When C6 Mn2 N6 Ru1 [P3̄1m] is calculated with DFT-HSE06 (remark: not the ground state), the theoretical band-gap energy is 4.43 eV.
We ran DFT (LDA) on SrGe4O9 [C2] (on the lattice of CaGe4O9) and found that its theoretical band-gap energy is 3.34 eV.
We ran DFT-HSE06 on Al1 Cr1 Ni1 Ti1 [F4̄3m] (+1.2% uniaxial strain parallel to [001]) and found that its theoretical band-gap energy is 0.17 eV.
When Al5Bi3Se3 [Pmm2] is calculated with DFT-HSE06, the theoretical band-gap energy is 0.56 eV.